Calculated properties

Task: estimate the PBEsol result for HfV₂C (space group Cmmm, #65).
Answer: average volume per atom 13 A^3/atom

Task: estimate the r²SCAN result for ZrPt₃Si₂ (space group P6/mmm, #191).
Answer: E_form -0.6 eV atom⁻¹

Task: estimate the HSEsol result for Hg2Zn3S5 (space group R3m).
Answer: average volume per atom 21 A^3/atom

Q: What does r²SCAN give for PdF4 (space group Fdd2) (+1.6% biaxial strain in the (001) plane)?
A: The calculated lowest direct band-gap energy E_dir is 1.287 eV.